Simulation summary

Calculations on Ca2CuZn in R3m with r2SCAN+rVV10 yield a hyperbolic bandwidth of 0.00 eV and an average interband contribution to Im(ε) in the 800–2500 nm range of 20.
With r2SCAN+U+rVV10, we obtain for WTlCsBr₆ in No. 163 a principal EFG component Vzz at the Cs site of 2.51 ×10²¹ V/m², an asymmetry parameter of the electric field gradient at Cs of 0.00, an absolute value of the nuclear quadrupole coupling constant of cesium of 0.208 MHz, a highest-frequency Cs NQR line of 0.045 MHz, a principal EFG component Vzz at the Tl site of 7.68 ×10²¹ V/m² and an asymmetry parameter of the electric field gradient at Tl of 0.00.
Calculations on Ni₃MgLi₄O₈ in No. 13 with HSE06 yield a calculated electronic band gap of 1.81 eV.
With r2SCAN, we obtain for SnPtEu in No. 62 a logarithmic volume derivative of the magnetic moment of 0.04 and an incompressibility K of 87.4 GPa.
With r2SCAN, we obtain for CuSr in No. 62 a Sr-4d N(EF) per eV per Sr atom of 0.59 and a Cu-3d N(EF) per eV per Cu atom of 0.056.
Calculations on Sn₂InCa₂ in No. 127 with r2SCAN yield a real part of the relative permittivity at 633 nm of 1.9 and an Im(ε) at 633 nm of 18.
With r2SCAN+U+rVV10, we obtain for Ni2(SeO3)(SeO4) in Cm (remark: elastically unstable) a C11 of 40.5 GPa, a C12 of 17.3 GPa, a C13 of 16.0 GPa, a C22 of 83.6 GPa, a C23 of 6.0 GPa and a C33 of 16.0 GPa.
Calculations on Cs2KAlP2 in Ibam with r2SCAN+rVV10 yield a Cs 5p orbital occupancy per atom of 5.9, a DOS-weighted average of E − E_VBM over occupied Cs 5p states of -9.76 eV, a K 3p orbital occupancy per atom of 6.0, a DOS-weighted average of E − E_VBM over occupied K 3p states of -14.74 eV, an Al 3p orbital occupancy per atom of 1.9 and a P 3p orbital occupancy per atom of 4.5.
Calculations on Ba3Sr2 in P21/m with r2SCAN yield a logarithmic volume derivative of the magnetic moment of 0.02 and an incompressibility K of 9.0 GPa.
Calculations on InSrK₂As₂ in No. 26 with r2SCAN+rVV10 yield a density of electronic states at εF of 0.21 per eV per atom.
Calculations on AlGa₃Ti₅ in No. 193 with r2SCAN yield an Al 3p orbital occupancy per atom of 2.2 and an EF-referenced center of mass of the occupied Al 3p partial DOS of -3.79 eV.
With r2SCAN, we obtain for Zn₆Zr₂Mg in No. 191 a principal EFG component Vzz at the Mg site of -0.70 ×10²¹ V/m², an asymmetry parameter of the electric field gradient at Mg of 0.00, an absolute value of the nuclear quadrupole coupling constant of magnesium of 3.39 MHz, a highest-frequency Mg NQR line of 1.02 MHz, a principal EFG component Vzz at the Zr site of -9.23 ×10²¹ V/m² and an asymmetry parameter of the electric field gradient at Zr of 0.00.
With r2SCAN+rVV10 shifted to the HSE06 gap, we obtain for AgSbCl6 in C2/m a refractive index along the b axis at 589 nm of 1.99, a refractive index at 589 nm at 53° to the c axis of 2.05 and a refractive index at 589 nm in a direction 35° from the a axis of 2.49.
Calculations on Ga₃Ir₄NiLa₂ in No. 115 with r2SCAN yield a mean atoms-in-molecules (AIM) basin volume for La of 20.3 Å³, a mean atoms-in-molecules (AIM) basin volume for Ni of 13.4 Å³, a mean atoms-in-molecules (AIM) basin volume for Ir of 22.9 Å³ and a mean atoms-in-molecules (AIM) basin volume for Ga of 13.1 Å³.
Calculations on NbHfB₂ in No. 38 with r2SCAN yield an ε2^inter(3 eV) of 14 and an ε2^inter(5 eV) of 13.
Calculations on Ag₂RuMg₈ in No. 12 with r2SCAN yield an unscreened intraband plasma energy of 4.60 eV, an unscreened plasma energy (minimum over polarisation directions) of 3.25 eV, a ħω of the lowest plasmon of 11.24 eV, a −Re(ε)/Im(ε) at a wavelength of 633 nm of 0.62, a solar absorptance αs (opaque) of 29 % and a daylight transmission at 10 nm thickness of 22 %.